DFT results

According to r2SCAN on r2SCAN+rVV10 geometries, a surface O atom (bonded to H and 2 Zr; 0.1 Å below the adsorbate-free surface's top heavy atom) beside reacted MeOH (split into CH3O (on Zr) and H (on O)) on clean m-ZrO2(001) (coverage 0.93 per nm²) (remark: the surface is metastable, as it has a lower form; other products may be lower) has an initial-state Bader charge of O (no core hole) of -1.31 e and a Bader charge of O with the core hole (hole charge included) of -0.85 e.

At the r2SCAN on r2SCAN+rVV10 geometries level, an O atom (in C4H9O2Sb; bonded to C and Sb; accepting an H bond from O; one of 2 alike) of the adsorbed product of the step O-Sb(OEt)2* + H → O-Sb(OEt)(OCHMe)* + H2 (earlier: Sb(OEt)3 binds at O-H and loses OEt as EtOH) on α-cristobalite SiO2(101) slab with single (Q3) silanols at a coverage of 4.9 nm⁻² (coverage 0.61 per nm²) (remark: the product may have lower forms) shows an initial-state Bader charge of O (no core hole) of -1.19 e and a spread of the O 1s initial-state shifts across like atoms (highest minus lowest) of 0.07 eV.

At the r2SCAN on r2SCAN+rVV10 geometries level, an O atom (bonded to Mo) of intact adsorbed MoO2Cl2 on clean β-Ga2O3(010) surface (coverage 0.73 per nm²) (remark: the surface is metastable, as it has a lower form; at best metastable, as a reacted form is lower; less sure, as electrons probably drifted into a level that the hole pulls down) shows a Bader charge of O with the core hole (hole charge included) of -0.48 e and a Bader electrons gained by the adsorbate upon core-hole creation (overestimates the charge transfer) of 0.47.

At the r2SCAN on r2SCAN+rVV10 geometries level, an O atom (in C2F3O2; bonded to C, and to Y of the surface) of the adsorbed product of the step OH* + CF3COOH → O2CCF3* + H2O on hydroxyl-terminated bixbyite Y2O3(111) with 3.1 bridging OH groups per square nanometer (coverage 0.52 per nm²) (remark: the product may have lower forms) shows an initial-state Bader charge of O (no core hole) of -1.25 e.

At the r2SCAN on r2SCAN+rVV10 geometries level, a surface O atom (bonded to H and 2 Hf, and to Hf of the adsorbate; 0.2 Å above the adsorbate-free surface's top heavy atom) beside intact adsorbed HfCp(NMe2)3 on hydroxylated monoclinic HfO2(001) surface (7.6 bridging OH/nm²) (coverage 0.95 per nm²) (remark: partly dissociated, with a bond stretched by over 18%; at best metastable, as a reacted form is lower) shows an initial-state Bader charge of O (no core hole) of -1.36 e and a Bader charge of O with the core hole (hole charge included) of -0.85 e.

According to r2SCAN meta-GGA, the complex formed by Ca at the Al position and a H interstitial defect (Ca_Al–H_i) in α-alumina (charge 0) has a Bader partial charge q on one oxygen atom lying 0.9 Å from the defect center of -1.54 e, a mean Bader charge on 2 Al atoms at 2.0 Å from the defect centre of 2.50 e, a Bader partial charge q on one oxygen atom lying 2.0 Å from the defect center of -1.64 e, a Bader partial charge q on one oxygen atom lying 2.3 Å from the defect center of -1.62 e, a Bader partial charge q on one oxygen atom lying 2.4 Å from the defect center of -1.64 e and a Bader partial charge q on one oxygen atom lying 2.6 Å from the defect center of -1.67 e.

According to r2SCAN on r2SCAN+rVV10 geometries, a surface O atom (bonded to Ti, and to Ti of the adsorbate; 0.1 Å below the adsorbate-free surface's top heavy atom; one of 2 alike) beside the adsorbed product of the step O-H* + O-Ti(NEt2)3* → (O)2Ti(NEt2)2* + HNEt2 (earlier: Ti(NEt2)4 binds at O-H and loses NEt2 as HNEt2) on hydroxylated anatase TiO2 (001) facet with 4.7 singly coordinated OH groups per nm² (coverage 0.78 per nm²) (remark: the real surface's full reconstruction is left out; the product may have lower forms) has an initial-state Bader charge of O (no core hole) of -1.09 e and a Bader charge of O with the core hole (hole charge included) of -0.70 e.

At the r2SCAN meta-GGA level, the complex formed by B at the Mg position and Sc at the Mg position (B_Mg–Sc_Mg) in magnesium oxide (MgO) (charge 0) shows a Bader partial charge q on one oxygen atom lying 3.5 Å from the defect center of -1.64 e, a Bader partial charge q on one magnesium atom lying 3.6 Å from the defect center of 1.66 e, a Bader partial charge q on one oxygen atom lying 3.6 Å from the defect center of -1.64 e and a mean Bader charge on 2 Mg atoms at 3.7 Å from the defect centre of 1.67 e.

According to r2SCAN on r2SCAN+rVV10 geometries, a surface O atom (bonded to 4 Zn; 1.7 Å below the adsorbate-free surface's top heavy atom) beside reacted B2H6 (rearranged) on fluorinated wurtzite ZnO(10-10), with 11.9 F per nm² (coverage 0.75 per nm²) (remark: the surface is metastable, as it has a lower form; other products may be lower) has an initial-state Bader charge of O (no core hole) of -1.24 e and a Bader charge of O with the core hole (hole charge included) of -0.78 e.

At the r2SCAN meta-GGA level, the complex formed by Al at the Zr position and F at the O position (Al_Zr–F_O) in HZO (HfZrO4) in #7 (polar orthorhombic phase, Hf and Zr in alternate (001) planes, charge -2, on the O site with 2 Zr at 2.04 to 2.16 Å and 1 Hf at 2.13 Å) shows a Bader partial charge q on one oxygen atom lying 3.6 Å from the defect center of -1.33 e, a Bader partial charge q on one oxygen atom lying 3.7 Å from the defect center of -1.38 e, a Bader partial charge q on one zirconium atom lying 3.8 Å from the defect center of 2.66 e and a Bader partial charge q on one zirconium atom lying 4.3 Å from the defect center of 2.44 e.

At the r2SCAN meta-GGA level, the complex formed by Ge at the La position and Ge at the La position (Ge_La–Ge_La) in A-lanthanum oxide (charge 0) shows a Bader partial charge q on one oxygen atom lying 4.3 Å from the defect center of -1.39 e, a Bader partial charge q on one oxygen atom lying 4.4 Å from the defect center of -1.40 e, a Bader partial charge q on one oxygen atom lying 4.5 Å from the defect center of -1.40 e, a Bader partial charge q on one oxygen atom lying 4.9 Å from the defect center of -1.37 e and a Bader partial charge q on one lanthanum atom lying 5.0 Å from the defect center of 2.10 e.

According to r2SCAN meta-GGA, the complex formed by Y at the Sn position and a missing Sn atom (Y_Sn–V_Sn) in alpha-tin monoxide in #129 (charge -1) has an O QTAIM charge (single atom, 4.2 Å from the defect centre, higher-valued of 2 site types there) of -1.29 e, a Bader partial charge q on one oxygen atom lying 4.5 Å from the defect center of -1.36 e, a Bader partial charge q on one tin atom lying 4.5 Å from the defect center of 1.33 e and a Bader partial charge q on one oxygen atom lying 4.9 Å from the defect center of -1.31 e.

According to r2SCAN on r2SCAN+rVV10 geometries, a surface O atom (bonded to Ga, and to W of the adsorbate; 0.5 Å below the adsorbate-free surface's top heavy atom) beside the adsorbed product of the step O-H* + O-W(NtBu)2(NMe2)* → (O)2W(NtBu)2* + HNMe2 (earlier: W(NtBu)2(NMe2)2 binds at O-H and loses NMe2 as HNMe2) on a-InGaZnO4 functionalized with OH at 6.9 groups/nm² (coverage 0.86 per nm²) (remark: one small patch, and a learned potential made the glass; the surface is metastable, as it has a lower form; the product may have lower forms) has an initial-state Bader charge of O (no core hole) of -1.19 e and a Bader charge of O with the core hole (hole charge included) of -0.73 e.